Formula & Space group & Case & Theory & Remark & Result & experiment \\
\hline
triclinic Au1 Cu1 Ga1 In1 Se1 Te3 & P1 & - & DFT-PBEsol & - & polycrystalline transverse sound velocity 1.749 km/s; elastic Debye temperature θD 192.3 K & - \\
monoclinic Ge5 Si1 W3 & C2 & +5.4% [001]/[010] shear strain & PET-MAD-S 1.6 (machine-learned potential) & without LO-TO splitting & highest-frequency Γ mode without LO–TO splitting 357 cm-1 & - \\
CdAs2 & I4122 & -4.5% biaxial strain in the (110) plane & DD-r²SCANH & - & theoretical min. direct gap 1.657 eV & - \\
orthorhombic Ca1 Ga1 Pt2 Sr1 & Imm2 & - & DFT (r2SCAN) & - & density of states within about 0.2 eV of the Fermi energy 0.365 states/eV per atom & - \\
orthorhombic As1 B4 P1 Sb2 & Amm2 & biaxial ε∥ = -1.5%, (010) plane & DFT (r2SCAN) & - & theoretical min. direct gap 0.650 eV & - \\
YAlO3 & R32 & - & DFT-PBEsol & - & bulk modulus K 182 GPa & YAlO3 (Pnma): bulk modulus = 192 GPa \\
tetragonal Cu1 Hf1 Sc1 & P4/nmm & - & DFT-PBEsol & - & density of states within about 0.2 eV of the Fermi energy 1.246 states/eV per atom; G_Hill 43.43 GPa; E_Hill 113.3 GPa; second-order elastic constant C11 156.2 GPa; second-order elastic constant C12 52.21 GPa; second-order elastic constant C13 78.23 GPa & - \\
rhombohedral Al1 Au1 Te2 & R-3m & - & PET-OMat-S+D3(BJ) (machine-learned potential) & - & bulk modulus K 49 GPa & - \\
tetragonal ordered ZnSn0.5Si0.5Sb2 & I-4 & - & DFT (r2SCAN) & - & hole effective mass mh* harmonically averaged over directions 0.088 m_0; highest Gamma-point phonon wavenumber of the calculated cell 325.7 cm-1 & - \\
orthorhombic Cd1 Pb1 Se2 & Pmc21 & - & PET-OMat-S (machine-learned potential) & without LO-TO splitting & highest-frequency Γ mode without LO–TO splitting 178 cm-1 & - \\
tetragonal Ag1 Sr2 & I4/mmm & - & DFT (r2SCAN) & - & ρλ along the c-axis 17.73 10⁻¹⁶ Ω m² & - \\
tetragonal Co2 Cr1 S4 & P-42m & - & vdW-DF-cx & - & density of states within about 0.2 eV of the Fermi energy 0.827 states/eV per atom; spin polarization P close to the Fermi level 42.54 %; max. atomic spin moment ms 0.718 μB & - \\
Sn2AlNbO6 & Pmm2 & - & SCAN+rVV10 & - & ΔEf -2.4 eV atom⁻¹ & - \\
rhombohedral Ba1 Ga1 Li1 Ni1 & R3m & - & PET-OMat-S (machine-learned potential) & without LO-TO splitting & highest-frequency Γ mode without LO–TO splitting 393 cm-1 & - \\
Cu2ZnGeTe2S2 & Fmm2 & - & DFT-PBEsol & - & density of states within about 0.4 eV of the Fermi energy 0.171 states/eV per atom; highest Gamma-point phonon wavenumber of the calculated cell 300.2 cm-1; E_mix (ref. Cu2ZnGeTe4 and Cu2ZnGeS4, both I-42m) 57.74 meV/atom & - \\
hexagonal Ir7 Ru1 & P-6m2 & - & DFT-PBEsol & - & theoretical band-gap energy 0.0 eV & - \\